Q: What does G0W0@HSE06 give for O3-KCrS2?
A: The least direct gap within one spin by G0W0 from HSE06 is 3.61 eV, the splitting of the conduction edge between the spins by G0W0 from HSE06 is 0.26 eV, the band gap by G0W0 from HSE06 is 3.38 eV and the splitting of the valence edge between the spins by G0W0 from HSE06 is 0.17 eV.

Task: estimate the G0W0@HSE06 result for Fe5O7 [Cm].
Answer: least direct gap within one spin by G0W0 from HSE06 1.33 eV, splitting of the conduction edge between the spins by G0W0 from HSE06 0.00 eV, band gap by G0W0 from HSE06 0.78 eV and splitting of the valence edge between the spins by G0W0 from HSE06 1.82 eV

Q: What does G0W0@HSE06 give for rutile NiF2 [P42/mnm]?
A: The least direct gap within one spin by G0W0 from HSE06 is 8.21 eV, the splitting of the conduction edge between the spins by G0W0 from HSE06 is 0.00 eV, the band gap by G0W0 from HSE06 is 8.12 eV and the splitting of the valence edge between the spins by G0W0 from HSE06 is 0.00 eV.
As measured, it has a band gap of 9.0 eV.